Q: What does transition-state theory on r2SCAN+rVV10 give for SiH3Cl adsorbed on bare Si(100), with buckled dimers (p(2×2)) (1.18 nm² cell)?
A: The Arrhenius activation energy of molecular desorption (250 °C) is 0.37 eV, the log10 of the prefactor of molecular desorption in s⁻¹ (250 °C) is 15.3, the log10 of the rate constant of molecular desorption in s⁻¹ (150 °C) is 10.8, the log10 of the rate constant of molecular desorption in s⁻¹ (250 °C) is 11.7, the log10 of the rate constant of molecular desorption in s⁻¹ (350 °C) is 12.3 and the log10 of the rate constant of molecular desorption in s⁻¹ (450 °C) is 12.6.

Q: What does rev-vdW-DF2 give for solid Pd(C9H12F6NO2)2 (C9H12F6NO2 has SMILES COCCN=C(C)CC([O-])(C(F)(F)F)C(F)(F)F) (molecular crystal, space group P-1, 1 formula unit per primitive cell) (remark: this method missed its lab check on differences between like compounds; melting and decomposition are ignored; this method overstates metal-organics' vapor pressures, on average over tenfold; this functional's sublimation energies depend on the pseudopotentials)?
A: The log10 of the vapor pressure in Pa (25 °C) is -8.4, the log10 of the vapor pressure in Pa (175 °C) is 0.7, the log10 of the vapor pressure in Pa (225 °C) is 2.5, the log10 of the vapor pressure in Pa (275 °C) is 4.0 and the sublimation temperature at a vapor pressure of 1 Torr is 486 K.

Task: estimate the rev-vdW-DF2 result for the reaction AlCl2F* → AlCl2* + F* on Al/Ni-terminated NiAl(110) (remark: this method puts whole depositions too far uphill).
Answer: reaction energy (each species adsorbed separately) 0.64 eV

Q: What does DD-RSH-CAM give for a Ta(Ti) center in tetragonal PbTiO3 (#99) (remark: this method missed its lab check on levels)?
A: The zero phonon line (hole capture at charge 0) is 2.79 eV, the relaxation energy (hole capture at charge 0) is 0.93 eV, the mean phonon energy (hole capture at charge 0) is 79 meV, the lower bound on the Huang Rhys factor (hole capture at charge 0) is 11.8, the classical barrier to nonradiative capture (hole capture at charge 0) is 0.93 eV and the emission peak if radiative (hole capture at charge 0) is 1.86 eV.

Q: What does scalar-relativistic r2SCAN give for a free pair of neutral yttrium and antimony atoms (lowest electronic state found, the interaction energy over the bare nuclei's repulsion) (remark: not checked against measurements)?
A: The screening function (0.7 Å apart) is 0.0243, the screening function (0.8 Å apart) is 0.0167, the screening function (0.9 Å apart) is 0.0117, the screening function (1 Å apart) is 0.00847, the screening function (1.1 Å apart) is 0.00626 and the screening function (1.2 Å apart) is 0.00467.

Task: estimate the PBEsol + Boltzmann transport with a constant mean free path result for Zr3Ga5 (#63) (r2SCAN structure, axes b < a < c) (remark: not checked against measurements).
Answer: transverse orbital magnetoresistance Δρ/ρ (averaged over three axes, with field times mean free path at 100 T nm) 2.9 %, transverse orbital magnetoresistance Δρ/ρ (averaged over three axes, with field times mean free path at 1000 T nm) 58 %, longitudinal orbital magnetoresistance Δρ/ρ (averaged over three axes, with field times mean free path at 100 T nm) 1.4 % and longitudinal orbital magnetoresistance Δρ/ρ (averaged over three axes, with field times mean free path at 1000 T nm) 24 %

Task: estimate the RPBE//rev-vdW-DF2 result for the reaction Rh(C2H4)2(Cp)* → Rh(C2H4)2* + (Cp)* on Rh(111) (remark: the path may rise further; only an estimate, as no saddle converged).
Answer: energy of the transition state relative to the gas-phase reactant 0.73 eV

Q: What does r2SCAN+rVV10 give for an unsupported (111) nanosheet comprising 5 cationic layers of orthorhombic Pca21-Hf0.5Zr0.5O2 (polar axis c, Hf and Zr in alternate planes, with 1 × (NH2⁻ added on the positive face and H⁺ added on the negative face) per 45 Å² cell) (remark: not checked against measurements)?
A: The mean bond length in cation layer 1 (counted from the polarization's positive face) is 2.146 Å, the mean bond length in cation layer 2 (counted from the polarization's positive face) is 2.139 Å, the mean bond length in cation layer 3 (counted from the polarization's positive face) is 2.140 Å, the mean bond length in cation layer 4 (counted from the polarization's positive face) is 2.139 Å and the mean bond length in cation layer 5 (counted from the polarization's positive face) is 2.119 Å.

Task: estimate the r2SCAN+rVV10 result for the reaction Ru(tmm)(CO)3 → Ru(tmm)(CO)2* + CO* (Ru(tmm)(CO)3 = tricarbonyl(trimethylenemethane)ruthenium) at a full inhibitor layer of butylamine (bound by BuNH2 → C4H10N* + ½ H2; 6.1 per nm²), less one molecule per cell, on bare Cu(111) (1.48 nm² cell) (remark: not checked against measurements).
Answer: reaction energy (from the separated reactants to the adsorbed products) 1.92 eV

Q: What does LDA give for cation–anion codoped Pca2₁ ZrO2 (Gd on 6.25% of cation sites, F on 3.12% of anion sites) (stress-free, one quasi-random Zr30Gd2O62F2 cell, single domain, axis 1 the long one and 3 along the polarization as counted from fluorite) (remark: not checked against measurements)?
A: The piezoelectric constant e33 is -1.67 C/m², the piezoelectric constant e31 is -1.10 C/m², the piezoelectric constant e32 is -1.56 C/m², the piezoelectric constant e15 is -0.15 C/m² and the piezoelectric constant e24 is 0.81 C/m².

Task: estimate the r2SCAN-D4//PBE0-D3(BJ) result for the gas-phase reaction Rh(cod)Cp → Rh(cyclo[CH2CH2CHCHCH2CHCHCH]) + CpH (cod: 1,5-cyclooctadiene) (remark: the same calculation in ωB97M-V missed its lab check on main-group barriers; the saddle lies below the separated products).
Answer: activation enthalpy at 298 K (one step) 309.7 kJ/mol

Q: What does PBE0-D3(BJ) on r2SCAN+rVV10 geometries give for the reaction Al-O + H2O → Al-OH + H-O of one molecule with one Al-O bond in a-Al2SiO5 (at one 1.81 Å bond picked as typical, with the attacked Al bonded to 4 O, and the leaving O to 3 Al at angles of 110° and 115° to the bond) (remark: the same calculation in r2SCAN+rVV10 missed its lab check on reaction energies; a learned potential made the glass; other bonds change too; the search is unsure in glasses with a metal; the attacked bond doesn't fully break)?
A: The reaction energy (from the free gas and the empty glass, negative if favourable) is 0.09 eV.

Q: What does HSE06 + Boltzmann transport with a constant relaxation time give for TaPt3 (#11) (r2SCAN structure, axes a < b < c) (remark: the same calculation in r2SCAN missed its lab check on Hall coefficients for a constant mean free path; a component's sign depends on the scattering that is assumed; so anisotropic that a polycrystal's value can lie far from the mean)?
A: The ordinary weak-field Hall coefficient at 295 K (negative if electron-like) (averaged over directions) is 0.318 ×10⁻¹⁰ m³/C.

Task: estimate the ωB97M-V//ωB97X-D3(BJ) result for the gas-phase ion-pair formation e⁻ + AlMe(OSiMe3) → Al(OSiMe3)⁺ + CH3⁻ + e⁻ (remark: not checked against measurements).
Answer: thermochemical threshold energy at 0 K 9.84 eV

Task: estimate the transition-state theory on r2SCAN+rVV10 result for the reaction SiMe2(NMe2)2 → SiC6H18N2(H)* (in which the surface's O-H bond parts, with what it took from the surface in brackets; SiMe2(NMe2)2 = bis(dimethylamino)dimethylsilane) on TiN(111) capped by 1 ML O in the next-layer N positions, with one in three O bearing H (0.93 nm² cell, gas at 10 Pa) (remark: this method missed its lab check on sticking probabilities; no saddle was found).
Answer: log10 of the forward rate per site in s⁻¹, ignoring the reverse reaction (250 °C) 4.3

Task: estimate the PBEsol on r2SCAN+rVV10 geometries result for an unsupported (001) nanosheet comprising 6 cationic layers of orthorhombic Pca21-ZrO2 (polar axis c, 1×2 cell, with 2 × (OH⁻ added on the positive face and H⁺ added on the negative face), doped with 1 Al for Zr and 1 interstitial H per 53 Å² cell, dopants in the outermost cation layer at the polarization's positive face) (remark: not checked against measurements).
Answer: solution energy (taking up corundum and H2O and giving off monoclinic ZrO2) -0.732 eV per Al

Task: estimate the B2GP-PLYP-D3(BJ)//ωB97X-D3(BJ) result for dissociative electron attachment to gas-phase In(OH)2 producing In(OH)⁻ and OH (remark: not checked against measurements).
Answer: thermochemical threshold energy at 0 K 1.63 eV

Q: What does rev-vdW-DF2 on r2SCAN+rVV10 geometries give for the reaction Si-O + NH3 → Si-NH2 + H-O of one molecule with one Si-O bond in carbon-doped oxide (SiCOH) with one CH3 for every three Si (amorphous Si30C10O55H30 model) (at one 1.6 Å bond picked as typical, with the attacked Si bonded to 4 O, and the leaving O to 2 Si at an angle of 153° to the bond) (remark: the same calculation in r2SCAN+rVV10 missed its lab check on reaction energies; the glass is a bond-switching model)?
A: The reaction energy (from the free gas and the empty glass, negative if favourable) is 1.16 eV.

Q: What does ωB97M-V//ωB97X-D3(BJ) give for CI⁻(g) → C⁻(g) + I(g) (remark: not checked against measurements)?
A: The dissociation energy at 0 K is 2.99 eV.

Q: What does LAK + Landauer transport give for the interface between NaCl-type TaC(001) and fcc Cu(111) (listed from the bottom up, matched at 5:9 surface cells, strained by up to 1%, each crystal's close-packed rows turned from the last one's by 16°) (remark: the same calculation in r2SCAN missed its lab check on sharp joins of pure metals; an idealized interface)?
A: The specific resistance is 1.36 fΩ m², the mean electron reflection probability (incident from the lower TaC) is 54.6 %, the mean electron reflection probability (incident from the upper Cu) is 61.7 % and the Landauer conductance per area is 0.4264 ×10¹⁵ S/m².

Task: estimate the scalar-relativistic CCSD(T) result for a free pair of neutral potassium and tungsten atoms (lowest electronic state found, head-on collision, by centre-of-mass energy) (remark: not checked against measurements; lacks spin-orbit coupling, which matters here).
Answer: distance of closest approach (at 3 eV) 1.972 Å, distance of closest approach (at 10 eV) 1.666 Å, distance of closest approach (at 30 eV) 1.386 Å and distance of closest approach (at 100 eV) 1.085 Å

Q: What does r2SCAN give for an In atom (neighbours O at 2.04, 2.07, 2.11, 2.15 and 2.31 Å; nearest metal Ga at 3.03 Å; 5.08 Å from the defect) at an O vacancy (charge +1; the missing O was bonded to 2 In and 1 Ga; nearest metals In at 2.0 Å, In at 3.0 Å, Ga at 3.1 Å, Ga at 3.2 Å and Ga at 3.3 Å) in amorphous In-Ga oxide (In:Ga = 1:1) (remark: a learned potential made the glass; this form is never the stable one in HSE06)?
A: The net s spin on the atom (in its PAW sphere) is 0.004 electrons, the net p spin on the atom (in its PAW sphere) is 0.002 electrons and the net d spin on the atom (in its PAW sphere) is 0.001 electrons.

Task: estimate the scalar-relativistic r2SCAN result for a free pair of neutral rubidium and zirconium atoms (lowest electronic state found, spin-unrestricted).
Answer: net number of unpaired spins (1.3 Å apart) 3, net number of unpaired spins (1.4 Å apart) 3, net number of unpaired spins (1.6 Å apart) 3, net number of unpaired spins (1.8 Å apart) 3, net number of unpaired spins (2 Å apart) 3 and net number of unpaired spins (2.2 Å apart) 3

Task: estimate the B2GP-PLYP-D3(BJ)//ωB97X-D3(BJ) result for the electron-induced dipolar dissociation of gaseous RuOBr2 into Br⁻ and RuOBr⁺ (remark: not checked against measurements; a ground state's spin is unsure).
Answer: thermochemical threshold energy at 0 K 8.77 eV